Simulation summary

- amorphous Ge9Sb9Te50.8Se31.2: HSE (remark: a learned potential made the glass) computed gap without tail states 1.437 eV
- S0.504Se0.196As0.19Ge0.11 glass: HSE (remark: a learned potential made the glass) computed gap without tail states 2.789 eV
- Te0.45Ge0.35Sb0.2 glass: HSE (remark: a learned potential made the glass) computed gap without tail states 1.177 eV
- Se0.554Ge0.28Te0.166 glass: HSE (remark: a learned potential made the glass) computed gap without tail states 1.978 eV
- Se0.342S0.268Sb0.23Si0.09Ge0.07 glass: HSE (remark: a learned potential made the glass) computed gap without tail states 2.425 eV
- Se0.61Ge0.16Sb0.12Ga0.11 glass: HSE (remark: a learned potential made the glass) computed gap without tail states 2.104 eV
- Te0.41As0.31Sb0.15Si0.13 glass: HSE (remark: a learned potential made the glass) computed gap without tail states 1.434 eV
- Se0.71Si0.16Ge0.13 glass: HSE (remark: a learned potential made the glass) computed gap without tail states 2.481 eV
- amorphous Si20Ge18Sb6S56: HSE (remark: a learned potential made the glass) computed gap without tail states 2.554 eV
- As0.47S0.413Se0.117 glass: HSE (remark: a learned potential made the glass) computed gap without tail states 2.435 eV
- S-Ge glass (20 at.% Ge, balance S): r2SCAN+D3 (remark: a learned potential made the glass) computed gap without tail states 2.466 eV
- amorphous Ge21As7Te72: r2SCAN+D3 (remark: a learned potential made the glass) computed gap without tail states 0.980 eV
- Se0.73Ge0.27 glass: r2SCAN+D3 (remark: a learned potential made the glass) computed gap without tail states 1.769 eV
- Se0.328Ge0.31As0.14Si0.14S0.082 glass: HSE (remark: a learned potential made the glass) computed gap without tail states 1.901 eV
- Se0.378S0.242Ge0.15Si0.14Sb0.09 glass: r2SCAN+D3 (remark: a learned potential made the glass) computed gap without tail states 2.090 eV
- amorphous Ge27Ga6Si6Te51.2Se9.8: HSE (remark: a learned potential made the glass) computed gap without tail states 1.403 eV
- Se0.472S0.328As0.2 glass: HSE (remark: a learned potential made the glass) computed gap without tail states 2.410 eV
- Se0.51Ge0.29Si0.2 glass: HSE (remark: a learned potential made the glass) computed gap without tail states 2.043 eV
- amorphous Sb21Ga6Te73: HSE (remark: a learned potential made the glass) computed gap without tail states 1.202 eV
- S0.608Se0.182Ge0.14As0.07 glass: HSE (remark: a learned potential made the glass) computed gap without tail states 2.931 eV
- amorphous Ge32Sb11Te30.2Se26.8: HSE (remark: a learned potential made the glass) computed gap without tail states 1.491 eV
- amorphous Ga8Ge8S84: r2SCAN+D3 (remark: a learned potential made the glass) computed gap without tail states 1.733 eV
- Te0.48Ge0.31Si0.16Ga0.05 glass: HSE (remark: a learned potential made the glass) computed gap without tail states 1.454 eV
- amorphous Si14Ga6Se80: r2SCAN+D3 (remark: a learned potential made the glass) computed gap without tail states 1.719 eV